Computed values

With r2SCAN+rVV10, we obtain for a C atom (bonded to 3 H and C; one of 6 alike) of intact adsorbed Al(OiPr)3 on hydroxylated α-Al2O3 (0001) facet with bridge-bonded OH at a surface concentration of 15.3/nm² (coverage 0.73 per nm²) a bond length C-H of 1.09 Å, a bond length C-C of 1.52 Å and a height above the adsorbate-free surface's top heavy atom of 3.5 Å.
With r2SCAN+rVV10, we obtain for a C atom (in C3H7O; bonded to 3 H and C; one of 2 alike) of reacted AlMe2(OiPr) (split into Al (on N), 2 × CH3 (on Si) and C3H7O (on Si)) on clean (0001) surface of β-Si3N4 (coverage 0.67 per nm²) (remark: the surface is metastable, as it has a lower form; other products may be lower) a bond length C-H of 1.09 Å, a bond length C-C of 1.51 Å and a height above the adsorbate-free surface's top heavy atom of 2.1 Å.
With r2SCAN+rVV10, we obtain for a C atom (bonded to 2 H and 2 C) of intact adsorbed EtCOOH on clean (-111) face of HfO2 in the monoclinic phase (coverage 0.76 per nm²) (remark: at best metastable, as a reacted form is lower; a bond of the surface opens) a bond length C-H of 1.09 Å, a shortest bond length C-C of 1.51 Å, a longest bond length C-C of 1.52 Å and a height above the adsorbate-free surface's top heavy atom of 2.4 Å.
Calculations on a C atom (bonded to 2 H, N and C) of intact adsorbed (3-aminopropyl)triethoxysilane on amorphous SiO2 with 4.1 F per nm² (coverage 0.69 per nm²) with r2SCAN+rVV10 (remark: one small patch, and a learned potential made the glass; the surface is metastable, as it has a lower form) yield a bond length C-H of 1.09 Å, a bond length C-N of 1.50 Å, a bond length C-C of 1.52 Å and a height above the adsorbate-free surface's top heavy atom of -1.3 Å.
Calculations on a C atom (bonded to H, 2 C and Ni) of intact adsorbed NiCp2 on bare Mo(110) (coverage 0.89 per nm²) with r2SCAN+rVV10 (remark: partly dissociated, with a bond stretched by over 18%; at best metastable, as a reacted form is lower) yield a bond length C-H of 1.09 Å, a shortest bond length C-C of 1.44 Å, a longest bond length C-C of 1.45 Å, a bond length C-Ni of 1.97 Å and a height above the adsorbate-free surface's top heavy atom of 3.2 Å.
With r2SCAN+rVV10, we obtain for a C atom (bonded to 2 H, N and C) of intact adsorbed (3-dimethylaminopropyl)dimethylindium on amorphous InGaZnO4 with 6.9 OH per nm² (coverage 0.86 per nm²) (remark: one small patch, and a learned potential made the glass; the surface is metastable, as it has a lower form; partly dissociated, with a bond stretched by over 18%; a bond of the surface opens) a bond length C-H of 1.09 Å, a bond length C-N of 1.50 Å, a bond length C-C of 1.53 Å and a height above the adsorbate-free surface's top heavy atom of 0.9 Å.
Calculations on a C atom (bonded to 3 H and C; one of 4 alike) of intact adsorbed Hf(NEtMe)4 on clean (010)-oriented NiSi surface (Pnma convention, b shorter than a and c) (coverage 0.44 per nm²) with r2SCAN+rVV10 (remark: the thin slab distorts; the surface is metastable, as it has a lower form) yield a bond length C-H of 1.09 Å, a bond length C-C of 1.53 Å and a height above the adsorbate-free surface's top heavy atom of 6.4 Å.
With r2SCAN+rVV10, we obtain for a C atom (in a molecule with no bond to the surface; bonded to 3 H and N; one of 2 alike) of intact adsorbed 1,3-dimethylimidazol-2-ylidene on (2×1)-reconstructed Si(100) surface with one Si–OH and one Si–H per dimer, all Si–OH on the same side of the row (coverage 0.85 per nm²) (remark: the surface is metastable, as it has a lower form; at best metastable, as a reacted form is lower) a bond length C-H of 1.09 Å, a bond length C-N of 1.45 Å and a height above the adsorbate-free surface's top heavy atom of 1.9 Å.
Calculations on a C atom (bonded to 2 H, C and S) of intact adsorbed EtSH on AlN(0001), with three F for every four top Al atoms (coverage 1.00 per nm²) with r2SCAN+rVV10 (remark: the slab has an unscreened polarization field; a bond of the surface opens) yield a bond length C-H of 1.09 Å, a bond length C-C of 1.52 Å, a bond length C-S of 1.84 Å and a height above the adsorbate-free surface's top heavy atom of 1.4 Å.
Calculations on a C atom (in C2H6AlO; bonded to 3 H and C) of the adsorbed product of the step O-AlEt2* + H2O → O-AlEt(OH)* + C2H6 (earlier: AlEt3 monomer binds at O-H and loses Et as C2H6) on hydroxylated hexagonal La2O3(0001) (10.0 OH/nm²) (coverage 0.83 per nm²) with r2SCAN+rVV10 (remark: one of several forms of this termination; the surface is metastable, as it has a lower form; the product may have lower forms) yield a bond length C-H of 1.10 Å, a bond length C-C of 1.54 Å and a height above the adsorbate-free surface's top heavy atom of 2.3 Å.
Calculations on a C atom (in C7H20NSi, which has no bond to the surface; bonded to 3 H and Si; C-Si 1.87 Å) of reacted SiMe3(NEt2) (turned into C7H20NSi (with H from the slab, with no bond to the surface)) on (001)-oriented anatase TiO2 after surface hydroxylation (4.7 × 10¹⁴ terminal OH groups/cm²) (coverage 0.78 per nm²) with r2SCAN+rVV10 (remark: the real surface's full reconstruction is left out; other products may be lower) yield a bond length C-H of 1.09 Å and a height above the adsorbate-free surface's top heavy atom of 4.5 Å.
With r2SCAN+rVV10, we obtain for a C atom (bonded to H and 2 C) of intact adsorbed hexafluoroacetylacetone (enol) on bare In0.5Ga0.5As(110) surface (coverage 0.69 per nm²) (remark: the alloy is an ordered stand-in) a bond length C-H of 1.08 Å, a shortest bond length C-C of 1.34 Å, a longest bond length C-C of 1.48 Å and a height above the adsorbate-free surface's top heavy atom of 1.7 Å.
With r2SCAN+rVV10, we obtain for a C atom (in C4H10Ga; bonded to 3 H and C; one of 2 alike) of the adsorbed product of the step GaEt3 → GaEt2* + Et* on bare TiN(100) surface (coverage 0.86 per nm²) (remark: the product may have lower forms) a bond length C-H of 1.09 Å, a bond length C-C of 1.53 Å and a height above the adsorbate-free surface's top heavy atom of 4.4 Å.
Calculations on a C atom (in C5HF6O2; bonded to H and 2 C) of reacted hexafluoroacetylacetone (enol) (split into C5HF6O2 (on Zn) and H (on O)) on hydroxylated wurtzite ZnO(10-10), with 3.0 terminal OH, 3.0 bridging OH and 3.0 H2O per nm² (coverage 0.75 per nm²) with r2SCAN+rVV10 (remark: other products may be lower) yield a bond length C-H of 1.08 Å, a shortest bond length C-C of 1.39 Å, a longest bond length C-C of 1.40 Å and a height above the adsorbate-free surface's top heavy atom of 2.1 Å.